Simulation summary

When cleavage on the (111) plane of Co (space group Fm-3m) (cut between atomic planes 2.00 Å apart) is calculated with PBEsol, the traction (at a rigid opening of 0.15 Å) is 20.1 GPa, the traction (at a rigid opening of 0.3 Å) is 30.6 GPa, the traction (at a rigid opening of 0.45 Å) is 35.2 GPa, the traction (at a rigid opening of 0.55 Å) is 35.9 GPa, the traction (at a rigid opening of 0.6 Å) is 35.7 GPa and the traction (at a rigid opening of 0.8 Å) is 32.7 GPa. We ran r²SCAN on brittle cleavage parallel to the (111) crystallographic plane of rhodium aluminide (RhAl) (space group #221) (cut between atomic planes 0.86 Å apart, with Al outermost on one side and Rh on the other) and found that its traction (at a rigid opening of 1.4 Å) is 20.3 GPa, its traction (at a rigid opening of 1.9 Å) is 12.4 GPa, its traction (at a rigid opening of 2.6 Å) is 5.08 GPa and its traction (at a rigid opening of 3.6 Å) is 1.44 GPa.